r2SCAN+rVV10 with HSE06 band edges run on vertical SbI3/GeBi2Te4 heterostructure of monolayers (remark: this method failed a lab check: barrier for holes) finished: VBO (GeBi2Te4 − SbI3) = 1.085 eV
r2SCAN+rVV10 with dielectric-dependent hybrid r2SCAN band edges run on CuCl(110)/CuGaS2(110) heterostructure (remark: this method missed its lab check) finished: VBO (CuCl − CuGaS2) = -0.42 eV, CBO (CuCl − CuGaS2) = 0.34 eV
r2SCAN run on GaAs(001)–Ru interface finished: interfacial energy = 1.46 J/m²
r2SCAN+rVV10 run on SrRuO3(100)/P(010) (remark: this method failed a lab check: work of separation) finished: ideal work of separation (W_sep) = 1.45 J/m²
r2SCAN+rVV10 run on Nb3Sn(111)/hexagonal C(0001) finished: ideal work of separation (W_sep) = 1.10 J/m², shortest interatomic distance across the interface = 2.36 Å, contact potential difference V_CPD = -0.57 eV
r2SCAN+rVV10 with HSE06 band edges run on P-3m1 La2O3(0001) on R3m InSe(0001) finished: VBO (La2O3 − InSe) = -0.31 eV, CBO (La2O3 − InSe) = 3.84 eV
r2SCAN with hybrid band edges run on amorphous Zr0.8Y0.2O1.9 on 4H-SiC (remark: a learned potential made the glass; this method failed a lab check: barrier for electrons) finished: conduction band offset (barrier for electrons) = 0.37 eV
r2SCAN+rVV10 with HSE06 band edges run on Pd2Si(10-10) contact to LuNbO4(110) (remark: this method failed a lab check: a barrier's change between two metals on one substrate) finished: n-type Schottky barrier height = 1.89 eV, p-type Schottky barrier height = 3.31 eV
dielectric-dependent PBE0 run on 1L-WSe2 channel with an amorphous Hf0.7Mg0.3O1.7 dielectric (remark: a learned potential made the glass; this method failed its lab check) finished: computed gate dielectric bandgap = 6.087 eV
r2SCAN run on RhSi on Si(001), with segregated P finished: interfacial energy = 1.21 J/m²
r2SCAN+rVV10 run on BeO(10−10) (wurtzite structure)/AgMg(110) interface (remark: this method failed a lab check: a work of adhesion's change between two substrates) finished: separation work = 0.96 J/m², work of adhesion Wad (at most 2γ_metal) = 0.96 J/m², Young's contact angle = 97 °
r2SCAN with HSE06 band edges run on ScCo on 4H-SiC(000-1) (remark: this method failed its lab check) finished: n-type Schottky barrier height = 2.27 eV, p-type Schottky barrier height = 0.87 eV
r2SCAN run on AlN(10-10)–Zr2Ni interface finished: interfacial energy = 1.12 J/m²
a dielectric-dependent hybrid+SOC run on β-Al0.75In0.5Ga0.75O3/β-Al0.75Ga1.25O3 on β-Ga2O3(001) finished: CBO (β-Al0.75Ga1.25O3 − β-Al0.75In0.5Ga0.75O3) = 0.553 eV, computed bandgap of β-Al0.75In0.5Ga0.75O3 = 4.990 eV, computed bandgap of β-Al0.75Ga1.25O3 = 5.714 eV
r2SCAN+rVV10 with HSE06 band edges run on Cc Cu2GeSe3(010) on R-3m SrCN2(01-12) finished: VBO (Cu2GeSe3 − SrCN2) = 2.57 eV, CBO (Cu2GeSe3 − SrCN2) = -1.35 eV
r2SCAN+rVV10 run on Sr-terminated SrVO3(001) (cubic perovskite structure)/Pb(111) interface finished: separation work = 0.62 J/m², work of adhesion Wad (at most 2γ_metal) = 0.62 J/m², Young's contact angle = 71 °
r2SCAN+rVV10 run on MoSe2 on phosphorene finished: interlayer binding energy = 18.56 meV Å⁻², interlayer distance = 3.481 Å, interfacial dipole = -0.036 eV
r2SCAN+rVV10 run on Im-3m Nb(110) on Pm-3m SrTiO3(100) finished: shortest interatomic distance across the interface = 2.15 Å, interfacial dipole = 0.63 eV
r2SCAN run on FeNb on amorphous HfO2 (remark: a learned potential made the glass; this method failed a lab check: effective work function on HfO₂) finished: metal gate effective work function = 3.722 eV
HSE06 with r2SCAN's spin-orbit shift run on vertical PtTeS/WSTe heterostructure of monolayers (remark: unreliable, as it has next to no gap) finished: computed bandgap of WSTe = 1.649 eV, computed bandgap of PtTeS = 1.230 eV
r2SCAN+rVV10 run on TbMg(111)/ZnV2O6(201) (remark: this method failed a lab check: work of separation) finished: ideal work of separation (W_sep) = 5.00 J/m²
r2SCAN+rVV10 run on monolayer GeS on PdBi2 finished: Wad (unrelaxed) = 0.409 J/m², interlayer distance = 3.273 Å, contact work function = 3.855 eV, vacuum level shift on adding the 2D layer = 0.237 eV
r2SCAN+rVV10 run on Ti2AlN(0001)/CdAs2(100) finished: shortest interatomic distance across the interface = 2.46 Å, interfacial dipole = 1.31 eV
r2SCAN+rVV10 run on Li2O(110) (antifluorite structure)/Bi(0001) interface finished: interfacial distance = 2.92 Å
r2SCAN+rVV10 run on Nb2GaC(0001)/Pm(0001) finished: ideal work of separation (W_sep) = 3.19 J/m², shortest interatomic distance across the interface = 2.96 Å, contact potential difference V_CPD = 0.95 eV
r2SCAN+rVV10 run on CaWO4(001)/Ba3SiO5(001) finished: ideal work of separation (W_sep) = 0.85 J/m², shortest interatomic distance across the interface = 1.87 Å, interfacial dipole = 2.86 eV
r2SCAN+rVV10 run on RhTe2/1L-SnSe2 junction finished: Wad (unrelaxed) = 0.340 J/m², interlayer distance = 3.063 Å, contact work function = 5.177 eV, vacuum level shift on adding the 2D layer = 0.004 eV
r2SCAN+rVV10 with HSE06 band edges run on P4/nmm PbClF(001) on P-3m1 Ge2As2Te5(0001) finished: VBO (PbClF − Ge2As2Te5) = -3.25 eV
r2SCAN run on interface between crystalline IrRu and amorphous ZrO2 (remark: a learned potential made the glass; this method failed its lab check) finished: metal gate effective work function = 4.807 eV
r2SCAN+rVV10 run on SnO2(110) (rutile structure)/Ir(111) interface (remark: this method failed a lab check: a work of adhesion's change between two substrates) finished: separation work = 1.77 J/m², work of adhesion Wad (at most 2γ_metal) = 1.77 J/m², Young's contact angle = 113 °
r2SCAN+rVV10 with HSE06 band edges run on NiS(02-21) contact to Bi2Se3(0001) (remark: this method failed a lab check: a barrier's change between two metals on one substrate) finished: p-type Schottky barrier height = 0.94 eV
r2SCAN+rVV10 with HSE06 band edges run on GaAs(110)/Si3Ge(112) [diamond structure (110)] heterostructure (remark: not checked against measurements) finished: VBO (GaAs − Si3Ge) = -0.10 eV, CBO (GaAs − Si3Ge) = 0.38 eV